First-principles data

According to r2SCAN meta-GGA, cubic Y12Ni6Bi (Im-3, cubic) has an avg. spin mag. moment per Ni (own + induced) of 0.22 μB.
At the r²SCAN+U level, cubic EuIrP (P213, cubic) shows an avg. spin mag. moment per Eu (own + induced) of 7 μB.
At the r²SCAN+U level, triclinic BaSr2CrF8 (P-1, triclinic) shows an avg. spin mag. moment per Cr (own + induced) of 4 μB.
According to r²SCAN+U, Tutton's salt K2Fe(SO4)2·6H2O has an avg. spin mag. moment per Fe (own + induced) of 4 μB.